tetragonal strontium titanate (space group I4/mcm, tetragonal), V_Sr defect, charge -1, spin 1/2, about C1 symmetry, nucleus: Sr with 12 O at 2.63 to 2.88 Å, 2.78 Å from the atom with the most spin by HSE06 (remark: this charge is never the stable one; some of the distortion may be the host's own; the isotropic part lacks core polarization) -> ⁸⁷Sr hyperfine principal value A_1 (ordered by increasing magnitude) 1.19 MHz, ⁸⁷Sr principal hyperfine coupling constant of intermediate magnitude 1.25 MHz, strontium-87 hyperfine tensor eigenvalue with the largest absolute value 1.28 MHz